Simulation summary

Formula	Space group	Functional	Remark	Result
WGe₂	#139	HSE06 with spin–orbit coupling	-	a-axis electrical conductivity per relaxation time σ/τ of the undoped material at 300 K 130 ×10¹⁸ per Ω m s; a-axis electrical conductivity per relaxation time σ/τ of the undoped material at 600 K 130 ×10¹⁸ per Ω m s; a-axis electrical conductivity per relaxation time σ/τ of the undoped material at 900 K 140 ×10¹⁸ per Ω m s; ratio of c-axis electrical conductivity to relaxation time at 300 K without doping 170 ×10¹⁸ per Ω m s; ratio of c-axis electrical conductivity to relaxation time at 600 K without doping 180 ×10¹⁸ per Ω m s; ratio of c-axis electrical conductivity to relaxation time at 900 K without doping 200 ×10¹⁸ per Ω m s
GaTe	R3m	r²SCAN with spin–orbit coupling	The undoped crystal's own electrons and holes change the coefficient by 10 μV/K or more up to 10¹⁸ per cm³ at 600 K and up to 10¹⁹ at 900 K, and the second set's often at heavier doping and lower temperature too. Those values hang on the gap, and on giving electrons and holes the same relaxation time. r2SCAN usually makes a gap too narrow. HSE06 gives these bands a gap of 0.87 eV	a-axis electrical conductivity per relaxation time σ/τ of the undoped material at 300 K 3.5e-05 ×10¹⁸ per Ω m s; a-axis electrical conductivity per relaxation time σ/τ of the undoped material at 600 K 0.019 ×10¹⁸ per Ω m s; a-axis electrical conductivity per relaxation time σ/τ of the undoped material at 900 K 0.20 ×10¹⁸ per Ω m s; ratio of c-axis electrical conductivity to relaxation time at 300 K without doping 7.4e-05 ×10¹⁸ per Ω m s; ratio of c-axis electrical conductivity to relaxation time at 600 K without doping 0.036 ×10¹⁸ per Ω m s; ratio of c-axis electrical conductivity to relaxation time at 900 K without doping 0.36 ×10¹⁸ per Ω m s
Ca3SnF2	Cmcm	r²SCAN with spin–orbit coupling	The undoped crystal's own electrons and holes change the coefficient by 10 μV/K or more up to 10¹⁸ per cm³ at 900 K, and the second set's often at heavier doping and lower temperature too. Those values hang on the gap, and on giving electrons and holes the same relaxation time. r2SCAN usually makes a gap too narrow. HSE06 gives these bands a gap of 1.39 eV	σ/τ (undoped, 600 K) 9.1e-05 ×10¹⁸ per Ω m s; σ/τ (undoped, 900 K) 0.0082 ×10¹⁸ per Ω m s
VHgAgO₄	#5	r²SCAN with spin–orbit coupling	-	intrinsic conductivity per unit relaxation time (σ/τ) along the best-conducting principal axis at T = 900 K 0.00071 ×10¹⁸ per Ω m s; second-largest eigenvalue of the σ/τ tensor at zero doping and 900 K 0.00024 ×10¹⁸ per Ω m s; intrinsic conductivity per relaxation time σ/τ at 900 K along the least conductive axis 0.00010 ×10¹⁸ per Ω m s
ordered Hg₀.₅Cd₀.₅Te	#8	HSE06 with spin–orbit coupling	-	intrinsic conductivity per relaxation time σ/τ at 300 K along the least conductive axis 0.00014 ×10¹⁸ per Ω m s; intrinsic conductivity per relaxation time σ/τ at 600 K along the least conductive axis 0.032 ×10¹⁸ per Ω m s; intrinsic conductivity per relaxation time σ/τ at 900 K along the least conductive axis 0.23 ×10¹⁸ per Ω m s
Ga2Te2S	Imm2	r²SCAN with spin–orbit coupling	-	a-axis electrical conductivity per relaxation time σ/τ of the undoped material at 900 K 0.00042 ×10¹⁸ per Ω m s; σbb/τ at zero doping and T = 900 K 0.00058 ×10¹⁸ per Ω m s; ratio of c-axis electrical conductivity to relaxation time at 900 K without doping 0.00020 ×10¹⁸ per Ω m s
Ga₂CuAgSe₄	#82	r²SCAN with spin–orbit coupling	The undoped crystal's own electrons and holes change the coefficient by 10 μV/K or more up to 10¹⁸ per cm³ at 600 K and up to 10¹⁹ at 900 K, and the second set's often at heavier doping and lower temperature too. Those values, of which some even have their sign reversed, hang on the gap, and on giving electrons and holes the same relaxation time. r2SCAN usually makes a gap too narrow. HSE06 gives these bands a gap of 1.28 eV	σ/τ (undoped, 300 K) 2.7e-05 ×10¹⁸ per Ω m s; σ/τ (undoped, 600 K) 0.018 ×10¹⁸ per Ω m s; σ/τ (undoped, 900 K) 0.22 ×10¹⁸ per Ω m s
Ag₃SbS₄	#121	r²SCAN with spin–orbit coupling	The undoped crystal's own electrons and holes change the coefficient by 10 μV/K or more up to 10¹⁹ per cm³ at 600 K and up to 10¹⁹ at 900 K, and the second set's often at heavier doping and lower temperature too. Those values, of which some even have their sign reversed, hang on the gap, and on giving electrons and holes the same relaxation time. r2SCAN usually makes a gap too narrow. HSE06 gives these bands a gap of 1.16 eV	a-axis electrical conductivity per relaxation time σ/τ of the undoped material at 300 K 0.00021 ×10¹⁸ per Ω m s; a-axis electrical conductivity per relaxation time σ/τ of the undoped material at 600 K 0.065 ×10¹⁸ per Ω m s; a-axis electrical conductivity per relaxation time σ/τ of the undoped material at 900 K 0.52 ×10¹⁸ per Ω m s; ratio of c-axis electrical conductivity to relaxation time at 300 K without doping 0.00020 ×10¹⁸ per Ω m s; ratio of c-axis electrical conductivity to relaxation time at 600 K without doping 0.063 ×10¹⁸ per Ω m s; ratio of c-axis electrical conductivity to relaxation time at 900 K without doping 0.51 ×10¹⁸ per Ω m s
ordered CdTe₀.₇₅S₀.₂₅	#25	r²SCAN with spin–orbit coupling	The undoped crystal's own electrons and holes change the coefficient by 10 μV/K or more up to 10¹⁸ per cm³ at 900 K, and the second set's often at heavier doping and lower temperature too. Those values hang on the gap, and on giving electrons and holes the same relaxation time. r2SCAN usually makes a gap too narrow. HSE06 gives these bands a gap of 1.15 eV	σ/τ (undoped, 600 K) 0.0012 ×10¹⁸ per Ω m s; σ/τ (undoped, 900 K) 0.031 ×10¹⁸ per Ω m s
stannite SnHgCu₂Te₄	-	HSE06 with spin–orbit coupling	-	a-axis electrical conductivity per relaxation time σ/τ of the undoped material at 300 K 0.030 ×10¹⁸ per Ω m s; a-axis electrical conductivity per relaxation time σ/τ of the undoped material at 600 K 0.54 ×10¹⁸ per Ω m s; a-axis electrical conductivity per relaxation time σ/τ of the undoped material at 900 K 1.9 ×10¹⁸ per Ω m s; ratio of c-axis electrical conductivity to relaxation time at 300 K without doping 0.033 ×10¹⁸ per Ω m s; ratio of c-axis electrical conductivity to relaxation time at 600 K without doping 0.55 ×10¹⁸ per Ω m s; ratio of c-axis electrical conductivity to relaxation time at 900 K without doping 1.8 ×10¹⁸ per Ω m s
Bi₃O₂S₃	#139	HSE06 with spin–orbit coupling	-	a-axis electrical conductivity per relaxation time σ/τ of the undoped material at 300 K 0.0094 ×10¹⁸ per Ω m s; a-axis electrical conductivity per relaxation time σ/τ of the undoped material at 600 K 0.69 ×10¹⁸ per Ω m s; a-axis electrical conductivity per relaxation time σ/τ of the undoped material at 900 K 3.5 ×10¹⁸ per Ω m s
InAgTeSe	#24	r²SCAN with spin–orbit coupling	The undoped crystal's own electrons and holes change the coefficient by 10 μV/K or more up to 10¹⁸ per cm³ at 600 K and up to 10¹⁹ at 900 K, and the second set's often at heavier doping and lower temperature too. Those values, of which some even have their sign reversed, hang on the gap, and on giving electrons and holes the same relaxation time. r2SCAN usually makes a gap too narrow. HSE06 gives these bands a gap of 0.81 eV	ratio of c-axis electrical conductivity to relaxation time at 300 K without doping 0.00081 ×10¹⁸ per Ω m s; ratio of c-axis electrical conductivity to relaxation time at 600 K without doping 0.086 ×10¹⁸ per Ω m s; ratio of c-axis electrical conductivity to relaxation time at 900 K without doping 0.50 ×10¹⁸ per Ω m s
In2SeS	R3m	HSE06 with spin–orbit coupling	-	σ/τ (undoped, 300 K) 0.00026 ×10¹⁸ per Ω m s; σ/τ (undoped, 600 K) 0.084 ×10¹⁸ per Ω m s; σ/τ (undoped, 900 K) 0.77 ×10¹⁸ per Ω m s
Sb₂Se₃	#11	r²SCAN with spin–orbit coupling	The undoped crystal's own electrons and holes change the coefficient by 10 μV/K or more up to 10¹⁸ per cm³ at 600 K and up to 10¹⁹ at 900 K, and the second set's often at heavier doping and lower temperature too. Those values hang on the gap, and on giving electrons and holes the same relaxation time. r2SCAN usually makes a gap too narrow. HSE06 gives these bands a gap of 0.42 eV	intrinsic conductivity per relaxation time σ/τ at 300 K along the least conductive axis 0.0027 ×10¹⁸ per Ω m s; intrinsic conductivity per relaxation time σ/τ at 600 K along the least conductive axis 0.087 ×10¹⁸ per Ω m s; intrinsic conductivity per relaxation time σ/τ at 900 K along the least conductive axis 0.40 ×10¹⁸ per Ω m s
In2GeTe4	I-4	r²SCAN with spin–orbit coupling	The undoped crystal's own electrons and holes change the coefficient by 10 μV/K or more up to 10¹⁸ per cm³ at 600 K and up to 10¹⁹ at 900 K, and the second set's often at heavier doping and lower temperature too. Those values, of which some even have their sign reversed, hang on the gap, and on giving electrons and holes the same relaxation time. r2SCAN usually makes a gap too narrow. HSE06 gives these bands a gap of 0.99 eV	a-axis electrical conductivity per relaxation time σ/τ of the undoped material at 600 K 0.015 ×10¹⁸ per Ω m s; a-axis electrical conductivity per relaxation time σ/τ of the undoped material at 900 K 0.29 ×10¹⁸ per Ω m s; ratio of c-axis electrical conductivity to relaxation time at 600 K without doping 0.0072 ×10¹⁸ per Ω m s; ratio of c-axis electrical conductivity to relaxation time at 900 K without doping 0.13 ×10¹⁸ per Ω m s
RhSbAs	#14	r²SCAN with spin–orbit coupling	The undoped crystal's own electrons and holes change the coefficient by 10 μV/K or more up to 10¹⁹ per cm³ at 600 K and up to 10²⁰ at 900 K, and the second set's often at heavier doping and lower temperature too. Those values hang on the gap, and on giving electrons and holes the same relaxation time. r2SCAN usually makes a gap too narrow. HSE06 gives these bands a gap of 0.59 eV	σ/τ (undoped, 300 K) 0.0019 ×10¹⁸ per Ω m s; σ/τ (undoped, 600 K) 0.27 ×10¹⁸ per Ω m s; σ/τ (undoped, 900 K) 1.9 ×10¹⁸ per Ω m s
ordered Mg₀.₂Hg₀.₄Cd₀.₄Te	#119	r²SCAN with spin–orbit coupling	The undoped crystal's own electrons and holes change the coefficient by 10 μV/K or more up to 10¹⁸ per cm³ at 600 K and up to 10¹⁹ at 900 K, and the second set's often at heavier doping and lower temperature too. Those values, of which some even have their sign reversed, hang on the gap, and on giving electrons and holes the same relaxation time. r2SCAN usually makes a gap too narrow. HSE06 gives these bands a gap of 0.77 eV	σ/τ (undoped, 300 K) 0.00013 ×10¹⁸ per Ω m s; σ/τ (undoped, 600 K) 0.033 ×10¹⁸ per Ω m s; σ/τ (undoped, 900 K) 0.25 ×10¹⁸ per Ω m s
Cd₂OTe	#122	HSE06 with spin–orbit coupling	-	σ/τ (undoped, 300 K) 0.0010 ×10¹⁸ per Ω m s; σ/τ (undoped, 600 K) 0.15 ×10¹⁸ per Ω m s; σ/τ (undoped, 900 K) 0.90 ×10¹⁸ per Ω m s
AuTe2I	Pmma	HSE06 with spin–orbit coupling	-	ratio of c-axis electrical conductivity to relaxation time at 300 K without doping 10 ×10¹⁸ per Ω m s; ratio of c-axis electrical conductivity to relaxation time at 600 K without doping 13 ×10¹⁸ per Ω m s; ratio of c-axis electrical conductivity to relaxation time at 900 K without doping 16 ×10¹⁸ per Ω m s
Pt₃Rb₂S₄	#69	r²SCAN with spin–orbit coupling	-	a-axis electrical conductivity per relaxation time σ/τ of the undoped material at 900 K 0.00081 ×10¹⁸ per Ω m s; σbb/τ at zero doping and T = 900 K 0.00052 ×10¹⁸ per Ω m s; ratio of c-axis electrical conductivity to relaxation time at 900 K without doping 0.00058 ×10¹⁸ per Ω m s
InSr	#43	HSE06 with spin–orbit coupling	-	σ/τ (undoped, 300 K) 17 ×10¹⁸ per Ω m s; σ/τ (undoped, 600 K) 23 ×10¹⁸ per Ω m s; σ/τ (undoped, 900 K) 31 ×10¹⁸ per Ω m s
ZrAg₂Sr₂S₅	#12	r²SCAN with spin–orbit coupling	The undoped crystal's own electrons and holes change the coefficient by 10 μV/K or more up to 10¹⁸ per cm³ at 600 K and up to 10¹⁹ at 900 K, and the second set's often at heavier doping and lower temperature too. Those values, of which some even have their sign reversed, hang on the gap, and on giving electrons and holes the same relaxation time. r2SCAN usually makes a gap too narrow. HSE06 gives these bands a gap of 1.16 eV	intrinsic conductivity per relaxation time σ/τ at 300 K along the least conductive axis 4.8e-06 ×10¹⁸ per Ω m s; intrinsic conductivity per relaxation time σ/τ at 600 K along the least conductive axis 0.0046 ×10¹⁸ per Ω m s; intrinsic conductivity per relaxation time σ/τ at 900 K along the least conductive axis 0.055 ×10¹⁸ per Ω m s
Ir₄Si₅	#11	r²SCAN with spin–orbit coupling	The undoped crystal's own electrons and holes change the coefficient by 10 μV/K or more up to 10²¹ per cm³ at 300 K, up to 10²¹ at 600 K and up to 10²¹ at 900 K, and the second set's often at heavier doping and lower temperature too. Those values, of which some even have their sign reversed, hang on the overlap, and on giving electrons and holes the same relaxation time. HSE06 gives these bands no gap	σ/τ (undoped, 300 K) 240 ×10¹⁸ per Ω m s; σ/τ (undoped, 600 K) 240 ×10¹⁸ per Ω m s; σ/τ (undoped, 900 K) 240 ×10¹⁸ per Ω m s
CdAg₂SiSe₃S	#8	r²SCAN with spin–orbit coupling	The undoped crystal's own electrons and holes change the coefficient by 10 μV/K or more up to 10¹⁸ per cm³ at 900 K, and the second set's often at heavier doping and lower temperature too. Those values hang on the gap, and on giving electrons and holes the same relaxation time. r2SCAN usually makes a gap too narrow. HSE06 gives these bands a gap of 1.51 eV	intrinsic conductivity per unit relaxation time (σ/τ) along the best-conducting principal axis at T = 600 K 0.00069 ×10¹⁸ per Ω m s; intrinsic conductivity per unit relaxation time (σ/τ) along the best-conducting principal axis at T = 900 K 0.026 ×10¹⁸ per Ω m s; second-largest eigenvalue of the σ/τ tensor at zero doping and 600 K 0.00065 ×10¹⁸ per Ω m s; second-largest eigenvalue of the σ/τ tensor at zero doping and 900 K 0.025 ×10¹⁸ per Ω m s; intrinsic conductivity per relaxation time σ/τ at 600 K along the least conductive axis 0.00046 ×10¹⁸ per Ω m s; intrinsic conductivity per relaxation time σ/τ at 900 K along the least conductive axis 0.018 ×10¹⁸ per Ω m s